Calculated properties

## non-crystalline InGaZnO4, O atom (bonded to 2 In, 1 Ga and 1 Zn; 2.87 Å from the defect) at interstitial H (charge +1; as a hydroxyl; nearest metals Zn at 2.2 Å, In at 2.6 Å, Ga at 2.7 Å, In at 2.8 Å and Ga at 2.9 Å)
HSE06 on r2SCAN geometries results
remark: such values missed their lab check; a learned potential made the glass
¹⁷O quadrupolar coupling constant C_Q: -1.83 MHz

## electron-induced heterolytic dissociation Fe(C2H4)(CO)3 → Fe(C2H4)(CO)2⁻ + CO⁺ in the gas phase
r2SCAN-D4//ωB97X-D3(BJ) results
remark: not checked against measurements; a ground state's spin is unsure
thermochemical onset at 0 K: 13.53 eV

## bare Mo(110), Co atom (in C5H5Co; bonded to 5 C, and to 4 Mo of the surface) of the adsorbed product of the step Co(C5H5)(CO)* → Co(C5H5)* + CO* (earlier: CoCp(CO)2 dissociates at its bond to CO), coverage 0.89 per nm²
r2SCAN on r2SCAN+rVV10 geometries results
remark: the product may have lower forms
Co Bader charge (ground state): -0.13 e
final-state partial charge on Co from Bader analysis, including the charge of the core hole: -0.14 e
increase in the adsorbate's Bader electron population with the core hole (an overestimate of the charge transfer): 0.98

## gaseous Zr(NH2), name: amidozirconium
ωB97M-V//ωB97X-D3(BJ) results
remark: a ground state's spin is unsure
Zr 5s contribution to the orbital from which the electron is removed in vertical ionisation: 85 %
Zr 4d contribution to the orbital from which the electron is removed in vertical ionisation: 11 %
rms radius of the hole orbital for vertical ionization: 2.1 angstrom

## Lu,Nb co-doped antipolar orthorhombic Pbca HfO2 with 3.12% Lu and 3.12% Nb on the cation sites, stress-free, one quasi-random Hf30LuNbO64 cell
HSE06 on r2SCAN+rVV10 geometries results
remark: not checked against measurements
energy of the highest filled state with respect to the polar Pca2_1 phase's, with the anions as the alignment reference: -0.13 eV
conduction-band offset relative to the polar Pca21 phase (anion-aligned): -0.03 eV

## (101) surface of α-cristobalite SiO2 with a single-silanol density of 4.9 nm⁻², etch step (*O)3Ge(OH) + HCl(g) → (*O)3GeCl + H2O(g) (HCl replacing OH; Ge in place of the reacting Si atom), 1.63 nm² cell
r2SCAN+rVV10 results
remark: not checked against measurements
ΔE_ads prior to reaction (< 0 when bound): -0.40 eV
E_rxn (non-interacting products minus non-interacting reactants): -0.11 eV
reaction energy ΔE at the most favourable site found (isolated reactants to isolated products): -0.20 eV
energy of the adsorbed products relative to the separated reactants: -0.50 eV
desorption energy E_des of the volatile product: 0.40 eV

## cubic Pt in Fm-3m, Sn replacing Pt at the peak of the γ-surface path for a 1/6[11-2] displacement on (111)
PBEsol on r2SCAN geometries results
remark: not checked against measurements
ΔE_seg (site adjacent to the fault plane, nearest position, negative = segregation favored): -0.153 eV

## non-crystalline Al2O3 with 7.2 surface OH groups per square nanometer, reaction benzotriazole → C6H4N3* + H* (by N-H scission), 1.11 nm² cell
r2SCAN+rVV10 results
remark: one patch of a glass that a learned potential made; other bonds change too; the slab has a lower form
H–O separation at the saddle point for the bond that forms: 1.27 angstrom
N–Al separation at the saddle point for the bond that forms: 2.64 angstrom
N–H separation at the saddle point for the bond that breaks: 1.21 angstrom
lower limit of the transition-state imaginary frequency: 386 cm^-1

## TaO2 in I41/a
optB88-vdW//rev-vdW-DF2 results
remark: not checked against measurements
formation energy per atom: -2.9 eV atom⁻¹

## HfO2-on-GaAs heterostructure with (110) substrate orientation, O atom (bonded to 4 Hf at 2.17 to 2.25 Å; 4.8 Å into the amorphous HfO2 from the interface) in a stack
PBEsol ΔSCF on HSE06 geometries results
remark: atoms' shifts narrowly missed their lab check; one small model of the interface
core-level shift (CLS) of O 1s from its mean binding energy at interior sites of the amorphous HfO2: 0.13 eV
O 1s BE shift due to initial-state effects, relative to the average BE inside the a-HfO2 layer: 0.17 eV
screening contribution to the O 1s binding energy shift relative to the average in the amorphous HfO2 interior: -0.04 eV

## non-crystalline HfO2 with 6.7 surface OH groups per square nanometer, reaction [C4H10O3P]H* + HfCl4 → [C4H10O3P]HfCl3* + HCl at a full inhibitor layer of butylphosphonic acid (bound by BuPO3H2 + OH* → PC4H10O3* + H2O; 3.3 per nm²), 1.19 nm² cell
optB88-vdW//r2SCAN+rVV10 results
remark: not checked against measurements; one patch of a glass that a learned potential made
adsorbed-product state energy with respect to the isolated reactants: -0.77 eV

## wurtzite Al0.67Sc0.33N doped with Zn on 6.25% of cation sites and charge-compensated by vacancies on 2.08% of the N sites, stress-free, one quasi-random Al29Sc16Zn3N47 cell
r2SCAN+rVV10 results
mean basal-plane Born effective charge of Al (⊥ c): 2.63 e
mean Z*33 of Al (3 ∥ c): 2.76 e
mean basal-plane Born effective charge of Sc (⊥ c): 3.00 e
mean Z*33 of Sc (3 ∥ c): 3.27 e
mean basal-plane Born effective charge of Zn (⊥ c): 1.71 e
mean Z*33 of Zn (3 ∥ c): 1.60 e

## adsorbate-free Si0.75Ge0.25(001)-(2×1) with its in-plane lattice constrained to that of Si (−1.0%), reaction GeH4(g) → GeH3* + H* (dissociative adsorption; GeH3 goes to the Ge atom and H to the Si atom) at the two atoms of one dimer (bare Si and bare Ge), 2.36 nm² cell
RPBE//r2SCAN+rVV10 results
remark: not checked against measurements; one random arrangement of the alloy; other bonds change too; the product isn't quite the equation's
product energy referenced to the separated reactants: -1.23 eV

## Al at the Σ3 (112)[1-10] symmetric tilt grain boundary in fcc Cu, one solute atom per 0.63 nm²
RPBE results
remark: the same calculation in r2SCAN missed its lab check
min E_seg vs. substitutional solute in bulk Cu (E_seg < 0: segregation favored): -0.05 eV

## gas-phase reaction LiI → Li + I
a collision-limit estimate on ωB97M-V//PBE0-D3(BJ) results
remark: not checked against measurements
upper-limit estimate of log10(k∞ / s⁻¹) at T = 200 °C: -22.2
upper-limit estimate of log10(k∞ / s⁻¹) at T = 300 °C: -15.8
upper-limit estimate of log10(k∞ / s⁻¹) at T = 400 °C: -11.3

## a 6-atom Sb cluster on TiN(111), with a full layer of NH in the places of the next N, lowest form found, unreacted with the surface
PBEsol results
remark: the same calculation in r2SCAN+rVV10 missed its lab check; an idealized termination
binding energy per atom relative to isolated adatoms (positive = bound): 2.31 eV
reaction energy for cluster(N) → cluster(N−1) + isolated adatom, all adsorbed: 2.68 eV
cohesive energy per atom of the adsorbed cluster, including its bonding to the surface, vs. free atoms (positive = bound): 2.67 eV
fragmentation energy, N → 4 + 2 atoms, both fragments adsorbed: 1.34 eV
fragmentation energy, N → 3 + 3 atoms, both fragments adsorbed: 2.29 eV

## RuAl in Pm-3m, interstitial C
PBEsol results
remark: not checked against measurements
formation energy relative to the most stable C site in the extreme Ru-rich limit, where a native defect has zero formation energy: 0.00 eV
formation energy relative to the most stable C site in the extreme Al-rich limit, where a native defect has zero formation energy: 0.00 eV
ΔEf relative to the most stable C site (midpoint chemical potentials): 0.00 eV

## activated complex for hydrogen diffusion into the silicon-terminated (011) face of PtSi, axes b < a < c, 1.3 H atoms/nm², between its most stable site up to 2.37 Å deep and that 2.37 to 4.73 Å deep
rev-vdW-DF2 results
lower frequency of the two H modes orthogonal to the reaction coordinate in a rigid host: 925 cm^-1
vibrational wavenumber of H in the frozen host (upper of two modes normal to the path): 1566 cm^-1

## ferroelectric LiNbO3, tungsten on the lithium site
HSE06 results
remark: an unsure finite-size correction
zero-phonon line (ZPL) for hole capture at q = +4: 3.53 eV
structural relaxation energy after a defect of charge +4 captures a hole: 1.33 eV
average phonon energy for hole capture in charge state +4: 78 meV
lower bound on the HR factor for hole capture at charge +4: 17.0
classical hole capture barrier (q = +4): 0.92 eV
PL peak position for radiative hole capture by the +4 charge state: 2.21 eV

## defect complex of N_O and H near the interface of amorphous HfO2 on amorphous InGaZn4O7, 2.7 Å into the amorphous InGaZn4O7 from interface 1
HISS results
remark: one site in one model; includes a wider rearrangement of the stack; the passivant doesn't stay bonded at the defect; its depth differs with its charge; not checked against measurements
H binding energy at fixed charge state q = +3 (free-atom reference, positive = bound): 3.46 eV
H binding energy at fixed charge state q = +2 (free-atom reference, positive = bound): 2.61 eV

## amorphous indium gallium oxide with an atomic In:Ga ratio of 3:1, O atom (bonded to 2 In and 1 Ga; 3.54 Å from the defect) at an O vacancy (charge 0; the missing O was bonded to 1 In and 2 Ga; nearest metals Ga at 2.0 Å, In at 2.0 Å, Ga at 2.7 Å, Ga at 3.2 Å and In at 3.5 Å)
HSE06 on r2SCAN geometries results
remark: such values missed their lab check; a learned potential made the glass
¹⁷O quadrupolar coupling constant C_Q: 5.37 MHz

## the gas-phase reaction Rh(C5Me5)(chd) + H2 → RhH(chd) + C5Me5H, chd: 1,3-cyclohexadiene
r2SCAN-D4//PBE0-D3(BJ) results
remark: not checked against measurements
enthalpy of reaction at 298 K: 245.3 kJ mol⁻¹

## AuTlSb in Pna21, r2SCAN structure, axes c < a < b
PBEsol results
remark: without dispersion, so weakly bound layers or chains may lie too far apart
ballistic conductance per unit area across the (111) plane: 0.122 ×10¹⁵ S/m²

## gas-phase electron-impact dissociative ionization CH3 + e⁻ → H⁺ + CH2 + 2e⁻
CCSD(T)//ωB97X-D3(BJ) results
remark: not checked against measurements
thermochemical onset at 0 K: 18.30 eV